Calculated properties

## CdGdPtGe2 [I-4m2]
SevenNet-l3i5 (machine-learned potential) results
ΔEf: -0.54 eV per atom

## Pt2Mo-type VNi2 [Immm, #71], ε_biax = +1.6% in the (010) plane
MACE-MPA-0 (machine-learned potential) results
remark: without LO-TO splitting
highest Γ-point phonon frequency: 217 cm^-1

## Au2Ga2TeSe3 [C2, #5]
DFT-PBEsol results
ΔEf: -0.26 eV per atom

## V2CuS4 [Imm2, #44], at 20 GPa
MACE-MPA-0 (machine-learned potential) results
mean atomic volume: 14.0 Å^3/atom

## Ni2Ir [P-6m2, #187]
DFT-r2SCAN results
remark: doubtful
shear modulus (VRH average): 102.9 GPa
E_VRH: 272.4 GPa
elastic stiffness constant C11: 442.1 GPa
elastic stiffness constant C12: 200.9 GPa
elastic stiffness constant C13: 152.2 GPa
elastic stiffness constant C33: 420.5 GPa

## Nb3VP4 [P3m1, #156]
PET-OMat-S (machine-learned potential) results
remark: doubtful: it relaxed to a cell whose proportions differ from the given one's by over 8%
elastic stiffness constant C44: 129.9 GPa
νH: 0.317
polycrystalline longitudinal sound velocity: 6.402 km s⁻¹
transverse sound velocity vt of the polycrystalline aggregate: 3.312 km s⁻¹
θD from the mean sound velocity: 438.8 K

## DyTi2Co2 [I4/mmm, #139], uniaxial strain ∥ [100]: +1.5%, transverse dimensions constant
DFT-r2SCAN results
theoretical bandgap: 0.00 eV

## NaCaAt3 [P63/mmc, #194], at 3 GPa
HSEsol results
theoretical bandgap: 2.23 eV

## TiSiO4 [F-43m, #216]
r2SCAN0 results
theoretical bandgap: 7.08 eV

## Mo6IrPt [P4/mmm, #123]
SCAN results
electronic density of states near the Fermi level (within about 0.2 eV): 0.835 states/eV per atom

## SbRh3 [Pm-3m, #221]
BEEF-vdW results
mean atomic volume: 15.7 Å^3/atom

## ScCu4Ga [Cmmm, #65]
DFT-PBEsol results
K0: 132 GPa

## BeMg3Se2Te2 [Pmm2, #25]
DFT-r2SCAN results
density: 3.783 g/cc
mean distance to the closest neighbouring atom: 2.562 angstrom
a: 4.190 angstrom
cell length b: 4.232 angstrom
unit-cell parameter c: 12.26 angstrom
average distance from the Mg site to its 4 nearest neighbors: 2.665 angstrom

## MoW2Ru3Ni6 [C2/m, #12]
DFT-PBEsol results
polycrystalline longitudinal sound velocity: 6.111 km s⁻¹
transverse sound velocity vt of the polycrystalline aggregate: 3.283 km s⁻¹
θD from the mean sound velocity: 472.3 K

## ScTiFe4 [F-43m, #216]
optB88-vdW results
remark: doubtful
mean atomic volume: 13.2 Å^3/atom

## WNbAs2P2 [Cm, #8]
DFT-PBEsol results
K0: 166 GPa

## Ta2VN3 [Ima2, #46]
DFT-r2SCAN results
mean atomic volume: 10.7 Å^3/atom

## VNi [Pm-3m]
PBEsol+SOC results
electronic density of states near the Fermi level (within about 0.2 eV): 1.708 states/eV per atom
maximum local spin moment: 0.749 μ_B
largest absolute orbital contribution to an atom's magnetic moment: 0.014 μ_B

## Ga4P3Sb [R3m, #160]
DFT-HSE06 results
theoretical Eg (direct): 0.528 eV

## MgPd5 [Cmmm], -1.2% biaxial strain in the (001) plane
PET-MAD-S 1.6 (machine-learned potential) results
E(ε) − E(0): 1.631 meV per atom
avg. in-plane stress (+ = tension): -1.482 GPa

## Ti3CuRh2 [P4/mmm, #123]
PET-OMat-S (machine-learned potential) results
highest zone-center phonon frequency of the computed cell: 247.6 cm^-1

## Cd3SbBr3 [Pm, #6]
DFT-r2SCAN results
directionally averaged hole effective mass (harmonic mean): 0.250 mₑ

## AlNb2C2 [Immm]
HSEsol+SOC results
theoretical bandgap: 0.00 eV

## SrLaAsS [R3m]
DFT (LDA) results
remark: doubtful: it includes the strain energy of another functional's geometry
ΔEf: -1.84 eV per atom